compound  symmetry  system  experiment  functional  remark  result
ordered Zr0.5Ti1.5N  Amm2, No. 38  -  -  HSE06  -  density of states within about 0.4 eV of the Fermi level 0.370 states/eV per atom
Br1 Cl2 Mn1 Rb1  I4/mcm, No. 140  neutral bromine monovacancy, supercell of 30 atoms  -  SOGGA  doubtful  net spin moment of the cell 0.002 μB; largest spin moment on one atom 4.215 μB
GdCuGe  P63/mmc  (11-20) surface, 8.4 Å film  -  PBEsol  -  net moment 2.4 μB per atom
antiperovskite Ti3AlC  -  gallium atom occupying a titanium lattice site, 1 in every 24 substituted  -  r2SCAN+SOC  -  substitution energy 2.0 eV
N3 Sc1 Y2  P-3m1, No. 164  (11-20) face, slab thickness = 10.0 Å  -  HSE06  -  electron affinity 1.9 eV
hexagonal lanthana  -  (10-11) face, slab thickness = 8.9 Å  bulk La2O3 (P-3m1): band gap 5.4 eV  HSE06  -  calculated band gap 2.1 eV
orthorhombic platinum silicide  Pnma, No. 62  rhodium atom occupying a platinum lattice site, doped with 25% rhodium  -  r2SCAN  -  lattice constant a 5.510 Å; lattice constant b 3.557 Å; lattice constant c 5.998 Å; mean distance from the doped site to its 10 nearest neighbours 2.632 Å; change in volume per atom -2.553 %
ordered Ca4Sb2.5P0.5  I-4, No. 82  -  -  r2SCAN  -  lattice constant a 9.329 Å; lattice constant c 9.447 Å
Ga6 La1 Y2  P-31m, No. 162  aluminum atom occupying a gallium lattice site, 1 in every 18 substituted  -  HSE06  -  density of states within about 0.4 eV of the Fermi level 0.353 states/eV per atom
Cu2GeSe3 (copper germanium selenide)  Cmc21, No. 36  (100) face, slab thickness = 5.8 Å  -  r2SCAN  -  ionization potential 5.2 eV
Ta8Ag  I4/mmm  (100) surface, 9.6 Å film  -  EAM (force field)  -  surface energy 2.6 J/m²
CsCl-type LuCd  Pm-3m, No. 221  (110) face, slab thickness = 15.3 Å  -  rev-vdW-DF2  -  density of states within about 0.2 eV of the Fermi level 1.024 states/eV per atom
Cu1 Rh2 Zr1  Fm-3m, No. 225  neutral zirconium monovacancy, 32-atom cell, μi = μi(pure element)  -  r2SCAN  -  defect formation energy 4.5 eV
Al1 As4 B1 Ga2  R3m, No. 160  -  -  r2SCAN  -  mean electron mass 0.11 electron masses
Ca2Pt3ZnSi4  P-4m2  neutral Si interstitial, 40-atom cell  -  HSEsol  -  density of states within about 0.4 eV of the Fermi level 0.301 states/eV per atom
Mg3Bi2  R-3c  -  Mg3Bi2 (hexagonal, P-3m1): density 5.94 g/cm³  r2SCAN  -  lattice constant a 7.513 Å; lattice constant c 17.68 Å; density 5.658 g/cm³; mean distance to the nearest neighbour 2.906 Å; shortest distance between two atoms 2.906 Å
ordered SrMg0.5Cd1.5SbBi  Cm, No. 8  -  -  PET-OMat-S (machine-learned potential)  -  volume 32 Å³ per atom
D019 Ti3Sn  P63/mmc, No. 194  (10-11) face, slab thickness = 10.3 Å  -  BLYP  -  density of states within about 0.2 eV of the Fermi level 1.411 states/eV per atom
Ag2 Ba3 Sn2  C2/m, No. 12  (010) face, slab thickness = 7.4 Å  -  PBEsol  -  density of states within about 0.2 eV of the Fermi level 0.675 states/eV per atom
BeZn2TeSe2  Cm  -  -  PBEsol+U  doubtful: it includes the strain energy of another functional's geometry  energy of mixing from BeZn2Te3 and BeZn2Se3 in the P3m1 structure 17.21 meV/atom
Ni3 Tl2 Y1  Cmmm, No. 65  -  -  PBEsol  -  density of states within about 0.4 eV of the Fermi level 0.906 states/eV per atom
Gd1 Rb1 Te4  P4/nbm, No. 125  (100) face, slab thickness = 13.5 Å  -  HSE06  -  net moment 1.2 μB per atom
Ag3 Cu1 Pt6 Ti2  Cm, No. 8  -  -  PBEsol  -  bulk modulus 210 GPa
Ca1 Hg1 P2 Sr1  Cmc21, No. 36  (100) face, slab thickness = 8.5 Å  -  r2SCAN  -  surface energy 1.0 J/m²